First-principles data

[PBE0-D3(BJ)/SMD//B3LYP-D4] breaking of the Ge-O bond in a cluster model of GeO2, Ge(OH)F2-OGe(OH)3, on reaction with HCl in the aqueous phase, 3 extra explicit H2O, [preassociated etchant] = 1 M, associative alternative to the lowest-energy path found (remark: this method missed its lab check): Gibbs free energy barrier at 25 °C (largest rise from the reactants or any preceding minimum) = 31.1 kJ mol⁻¹
[DLPNO-CCSD(T)/CBS//B3LYP-D4 plus ωB97M-V/SMD solvation] the aqueous cleavage of the Si-N bond of Si(NH2)(OH)2-NHSiH3 (a cluster model of silicon nitride) by acid hydrolysis with H3O⁺, 3 further explicit waters, etchant at 1 mol/L, associative path (remark: this method missed its lab check; ωB97M-V's Si-N barriers are far below those from measured etch rates): Gibbs free energy barrier at 25 °C (largest rise from the reactants or any preceding minimum) = 24.3 kJ mol⁻¹, log10 k (Eyring, per bond, k in s⁻¹, 25 °C, 1 M etchant) = 8.5
[LC-ωPBE-D3(BJ)/SMD//B3LYP-D4] rupture of the silicon–oxygen bond of the low-k organosilicate model compound Si(CH3)2(OH)-OSi(OH)3 by H3PO4 in an aqueous medium, extra explicit H2O: 3, etchant: 1 mol/L, pathway: direct, no adduct (remark: this method missed its lab check): Gibbs free energy barrier at 25 °C (largest rise from the reactants or any preceding minimum) = 93.8 kJ mol⁻¹, log10 k (Eyring, per bond, k in s⁻¹, 25 °C, 1 M etchant) = -3.6
[ωB97M-V/C-PCM//B3LYP-D4] the aqueous cleavage of the Si-Si bond of Si(OSiH3)(SiH3)(OH)-SiH3 (a cluster model of silicon with oxygen) by HF, 3 further explicit waters, etchant at 1 mol/L, an alternative to the lowest path found, associative path (remark: this method missed its lab check): Gibbs free energy barrier at 25 °C (largest rise from the reactants or any preceding minimum) = 84.4 kJ mol⁻¹
[ωB97M-V/C-PCM//B3LYP-D4] breaking of the Mo-O bond in a cluster model of MoO3, MoO2(OH)-OMoO2OH, on reaction with HF in the aqueous phase, pathway with the entering group first bound to the metal, at 1 M etchant with 3 more explicit waters (remark: this method missed its lab check; the metal has fewer neighbors than in many solids, so may react far more easily than its film; the metal may hold too few waters; ωB97M-V's barriers on metals are below measured ones; forms with a further bridge, which can be much lower, were left out): Gibbs free energy barrier at 25 °C (largest rise from the reactants or any preceding minimum) = 81.5 kJ mol⁻¹, log10 k (Eyring, per bond, k in s⁻¹, 25 °C, 1 M etchant) = -1.5
[ωB97M-V/SMD//B3LYP-D4] the aqueous cleavage of the Sc-O bond of ScF2(H2O)-OSc(OH)2(H2O) (a cluster model of Sc2O3) by water, 3 further explicit waters, in pure water, hydrolysis (remark: this method missed its lab check; the metal has fewer neighbors than in many solids, so may react far more easily than its film; the metal may hold too few waters; ωB97M-V's barriers on metals are below measured ones; forms with a further bridge, which can be much lower, were left out): Gibbs free energy barrier at 25 °C (largest rise from the reactants or any preceding minimum) = 56.7 kJ mol⁻¹, decadic logarithm of the Eyring–Polanyi rate per bond in s⁻¹ at 25 °C in neat water = 2.9
[LC-ωPBE-D3(BJ)/SMD//B3LYP-D4] bond-breaking attack of two HF on the Si–Si bond of the Si model cluster Si(SiH3)2(OH)-SiH3 in water, 3 extra explicit H2O, [preassociated etchant] = 1 M, associative alternative to the lowest-energy path found (remark: this method missed its lab check): Gibbs free energy barrier at 25 °C (largest rise from the reactants or any preceding minimum) = 127.5 kJ mol⁻¹
[LC-ωPBE-D3(BJ)/SMD//B3LYP-D4] the aqueous cleavage of the Si-N bond of Si(NH2)2(OH)-NHSiH3 (a cluster model of silicon nitride) by NH3, 3 further explicit waters, etchant at 1 mol/L, associative path (remark: this method missed its lab check; ωB97M-V's Si-N barriers are far below those from measured etch rates): Gibbs free energy barrier at 25 °C (largest rise from the reactants or any preceding minimum) = 84.3 kJ mol⁻¹, log10 k (Eyring, per bond, k in s⁻¹, 25 °C, 1 M etchant) = -2.0
[PBE0-D3(BJ)/SMD//B3LYP-D4] the aqueous cleavage of the Si-O bond of Si(CH3)3-OSiH3 (a cluster model of a low-k organosilicate) by HF with H3PO4, 3 further explicit waters, etchant at 1 mol/L, its parts already together, direct path with no adduct (remark: this method missed its lab check): Gibbs free energy barrier at 25 °C (largest rise from the reactants or any preceding minimum) = 100.1 kJ mol⁻¹, per-bond log10 TST rate (rate in s⁻¹) for 1 M preassociated etchant at T = 25 °C = -4.7
[PBE0-D3(BJ)/SMD//B3LYP-D4] aqueous Al(OH)2(H2O)-OAl(OH)2(H2O) + H2O2 reaction (Al–O cleaved, etchant O–O bond preserved, Al2O3 cluster model), pathway with the entering group first bound to the metal, at 1 M etchant with 3 more explicit waters (remark: this method missed its lab check; the metal has fewer neighbors than in many solids, so may react far more easily than its film; the metal may hold too few waters; ωB97M-V's barriers on metals are below measured ones; forms with a further bridge, which can be much lower, were left out): Gibbs free energy barrier at 25 °C (largest rise from the reactants or any preceding minimum) = 55.8 kJ mol⁻¹, log10 k (Eyring, per bond, k in s⁻¹, 25 °C, 1 M etchant) = 3.0
[DLPNO-CCSD(T)/CBS//B3LYP-D4 plus ωB97M-V/SMD solvation] breaking of the Si-N bond in a cluster model of SiCN, Si(OH)3-NHCH3, on reaction with HF in the aqueous phase, plus 3 explicit H2O, etchant conc. 1 M, proceeding associatively (remark: this method missed its lab check; ωB97M-V's Si-N barriers are far below those from measured etch rates): Gibbs free energy barrier at 25 °C (largest rise from the reactants or any preceding minimum) = 21.0 kJ mol⁻¹, log10 k (Eyring, per bond, k in s⁻¹, 25 °C, 1 M etchant) = 9.1
[ωB97M-V/C-PCM//B3LYP-D4] acid hydrolysis of the Si–C bond in Si(OH)3-CH(SiH3)2 (a cluster model of SiC or SiCO) by H3O⁺ in aqueous solution, dissociative reaction path, 1 M etchant, 3 added explicit waters (remark: this method missed its lab check; probably too high, as the hydronium must stay beside the bond): Gibbs free energy barrier at 25 °C (largest rise from the reactants or any preceding minimum) = 173.9 kJ mol⁻¹, log10 k (Eyring, per bond, k in s⁻¹, 25 °C, 1 M etchant) = -17.7
[PBE0-D3(BJ)/SMD//B3LYP-D4] the aqueous cleavage of the Si-N bond of Si(NH2)3-NHSiH3 (a cluster model of silicon nitride) by water, 3 further explicit waters, in pure water, associative path (remark: this method missed its lab check; ωB97M-V's Si-N barriers are far below those from measured etch rates): Gibbs free energy barrier at 25 °C (largest rise from the reactants or any preceding minimum) = 71.1 kJ mol⁻¹, decadic logarithm of the Eyring–Polanyi rate per bond in s⁻¹ at 25 °C in neat water = 0.3
[ωB97M-V/C-PCM//B3LYP-D4] Si-Si bond cleavage in Si(SiH3)F2-SiH3 (a cluster model of silicon) by HF in aqueous solution, no further explicit waters, etchant at 1 mol/L, direct path with no adduct (remark: this method missed its lab check): Gibbs free energy barrier at 25 °C (largest rise from the reactants or any preceding minimum) = 166.2 kJ mol⁻¹, log10 k (Eyring, per bond, k in s⁻¹, 25 °C, 1 M etchant) = -16.3
[ωB97M-V/C-PCM//B3LYP-D4] aqueous cleavage of the Sn-O bond of Sn(OH)3-OIn(OH)2(H2O) (a cluster model of an oxide of In, Ga, Zn or Sn, such as IGZO or ITO) by HCl, explicit solvation by 3 extra waters, 1 molar etchant in preassociated form, bond from metal to entering group formed first (remark: this method missed its lab check; the metal has fewer neighbors than in many solids, so may react far more easily than its film; the metal may hold too few waters; ωB97M-V's barriers on metals are below measured ones; forms with a further bridge, which can be much lower, were left out): Gibbs free energy barrier at 25 °C (largest rise from the reactants or any preceding minimum) = 75.3 kJ mol⁻¹, per-bond log10 TST rate (rate in s⁻¹) for 1 M preassociated etchant at T = 25 °C = -0.4
[PBE0-D3(BJ)/SMD//B3LYP-D4] the aqueous cleavage of the Ge-O bond of Ge(OGeH3)(OH)2-OGeH3 (a cluster model of GeO2) by water, 3 further explicit waters, in pure water, an alternative to the lowest path found, associative path (remark: this method missed its lab check): Gibbs free energy barrier at 25 °C (largest rise from the reactants or any preceding minimum) = 62.7 kJ mol⁻¹
[ωB97M-V/SMD//B3LYP-D4] aqueous cleavage of the Si-N bond of Si(OH)3-NH2 (a cluster model of silicon nitride) by water (helped by NH4⁺), plus 3 explicit H2O, etchant conc. 1 M, proceeding associatively (remark: this method missed its lab check; ωB97M-V's Si-N barriers are far below those from measured etch rates): Gibbs free energy barrier at 25 °C (largest rise from the reactants or any preceding minimum) = 37.7 kJ mol⁻¹, log10 k (Eyring, per bond, k in s⁻¹, 25 °C, 1 M etchant) = 6.2, log_10 of the per-bond second-order Eyring rate constant (M⁻¹ s⁻¹) at 25 °C in the dilute limit = 6.2
[LC-ωPBE-D3(BJ)/SMD//B3LYP-D4] the aqueous cleavage of the Ge-H bond of Ge(GeH3)2F-H (a cluster model of germanium) by HF, 3 further explicit waters, etchant at 1 mol/L, associative path (remark: this method missed its lab check; ωB97M-V's barriers for Ge and SiGe are far above those from measured etch rates): Gibbs free energy barrier at 25 °C (largest rise from the reactants or any preceding minimum) = 126.6 kJ mol⁻¹, log10 k (Eyring, per bond, k in s⁻¹, 25 °C, 1 M etchant) = -9.4
[ωB97M-V/SMD//B3LYP-D4] OH⁻-induced splitting of B(OH)2-OB(OH)2 (B2O3 model cluster) at its B–O bond under aqueous conditions, extra explicit waters: 3, etchant: 1 M, mechanism: associative, path: alternative to the lowest found (remark: this method missed its lab check): Gibbs free energy barrier at 25 °C (largest rise from the reactants or any preceding minimum) = 43.5 kJ mol⁻¹
[DLPNO-CCSD(T)/CBS//B3LYP-D4 plus ωB97M-V/SMD solvation] hydrolysis of the Si-Si bond in SiHF2-SiH3 (a cluster model of silicon) in aqueous solution, +3 explicit H2O, pure H2O, associative (remark: this method missed its lab check): Gibbs free energy barrier at 25 °C (largest rise from the reactants or any preceding minimum) = 100.3 kJ mol⁻¹, decadic logarithm of the Eyring–Polanyi rate per bond in s⁻¹ at 25 °C in neat water = -4.8
[ωB97M-V/C-PCM//B3LYP-D4] the aqueous cleavage of the Si-O bond of SiF3-OSiH3 (a cluster model of SiO2) by HCl, 3 further explicit waters, etchant at 1 mol/L, its parts already together, associative path (remark: this method missed its lab check): Gibbs free energy barrier at 25 °C (largest rise from the reactants or any preceding minimum) = 87.7 kJ mol⁻¹, per-bond log10 TST rate (rate in s⁻¹) for 1 M preassociated etchant at T = 25 °C = -2.6
[ωB97M-V/SMD//B3LYP-D4] the aqueous cleavage of the Si-O bond of Si(OSiH3)3-OH (a cluster model of SiO2) by OH⁻, 3 further explicit waters, etchant at 1 mol/L, associative path (remark: this method missed its lab check): Gibbs free energy barrier at 25 °C (largest rise from the reactants or any preceding minimum) = 71.4 kJ mol⁻¹, log10 k (Eyring, per bond, k in s⁻¹, 25 °C, 1 M etchant) = 0.3, log_10 of the per-bond second-order Eyring rate constant (M⁻¹ s⁻¹) at 25 °C in the dilute limit = 4.3
[ωB97M-V/C-PCM//B3LYP-D4] aqueous-phase silicon–nitrogen bond scission by two HF in silicon nitride modeled as the Si(NHSiH3)2(OH)-NHSiH3 cluster, 3 additional explicit water molecules, 1 M preassociated etchant, associative pathway (remark: this method missed its lab check; ωB97M-V's Si-N barriers are far below those from measured etch rates): Gibbs free energy barrier at 25 °C (largest rise from the reactants or any preceding minimum) = 41.6 kJ mol⁻¹, per-bond log10 TST rate (rate in s⁻¹) for 1 M preassociated etchant at T = 25 °C = 5.5
[ωB97M-V/SMD//B3LYP-D4] aqueous cleavage of the Si-Si bond of Si(OH)-Si at a corner of a ten-atom cage cut from silicon and capped with H, as on a (111) face (a cluster model of silicon) by F⁻, plus 3 explicit H2O, etchant conc. 1 M, proceeding associatively (remark: this method missed its lab check): Gibbs free energy barrier at 25 °C (largest rise from the reactants or any preceding minimum) = 64.1 kJ mol⁻¹, log10 k (Eyring, per bond, k in s⁻¹, 25 °C, 1 M etchant) = 1.6, log_10 of the per-bond second-order Eyring rate constant (M⁻¹ s⁻¹) at 25 °C in the dilute limit = 1.6